Simulation summary

r2SCAN meta-GGA predicts that Pd₃Bi₂S₂ (space group C2/m, #12) has a formation energy of -0.38 eV per atom.
r²SCAN+rVV10 gives CaBi2 (space group Cmcm) a formation energy of -0.64 eV per atom.
r2SCAN meta-GGA predicts that NaGe2N3 (space group Cmc21) has a formation energy of -0.33 eV per atom.
r2SCAN meta-GGA gives CaHfN₂ (space group P4₃2₁2, #96) a formation energy of -1.73 eV per atom.
r²SCAN+rVV10 predicts that Bi₂Sn₂Te₅ (space group P-3m1, #164) has a formation energy of -0.28 eV per atom.
r²SCAN+U+rVV10 gives murdochite-type Ni₆MnO₈ a formation energy of -1.36 eV per atom.
r2SCAN meta-GGA predicts that Y₃GaO₆ (space group Cmc2₁, #36) has a formation energy of -3.45 eV per atom.
r²SCAN+rVV10 predicts that Sb₂AsSe (space group R-3m, #166) has a formation energy of 0.01 eV per atom.
HSE06 hybrid DFT predicts that CuSbS (space group Pnma, #62) has a formation energy of -0.23 eV per atom.
r2SCAN meta-GGA predicts that Sr₅B₄TeO₁₄ (space group P4/mnc, #128) has a formation energy of -2.77 eV per atom.
PBE0 gives Pb₈MnGe₇F₄₈ (space group P-1, #2) a formation energy of -2.56 eV per atom.
r2SCAN meta-GGA predicts that Fe₆Co (space group R-3m, #166) has a formation energy of -0.07 eV per atom.
r²SCAN+rVV10 gives Ba₅P₄ (space group Cmce, #64) a formation energy of -1.29 eV per atom.
r²SCAN+rVV10 gives BaMg₂S₃ (space group Immm, #71) a formation energy of -1.92 eV per atom.
HSE06+D3 predicts that chalcopyrite CuGaSe₂ has a formation energy of -0.59 eV per atom. As measured, it has a formation enthalpy of -316.6 kJ/mol.
r2SCAN meta-GGA gives Ni₄₇Ge₁₆As (space group I4/mmm, #139) a formation energy of -0.22 eV per atom.
r2SCAN meta-GGA predicts that FeNiCuGe₂ (space group Pmma, #51) has a formation energy of -0.09 eV per atom.
r²SCAN+U+rVV10 gives arupite (Ni₃(PO₄)₂·8H₂O) a formation energy of -1.43 eV per atom.
r²SCAN+rVV10 predicts that MnGe2Se4 (space group Cm) has a formation energy of -0.41 eV per atom.
r²SCAN+rVV10 gives rosiaite-type CaSb₂O₆ a formation energy of -2.12 eV per atom.
r²SCAN+U predicts that Ba₃Mn₂O₈ (space group R-3m, #166) has a formation energy of -2.46 eV per atom.
r²SCAN+rVV10 gives Ta₃S₂ (space group I4/mmm, #139) a formation energy of -0.75 eV per atom.
r2SCAN meta-GGA gives Y3ZnGa2 (space group P-3m1) a formation energy of -0.58 eV per atom.
r2SCAN meta-GGA predicts that BaZn(CN₂)₂ (space group Pbca, #61) has a formation energy of -0.58 eV per atom.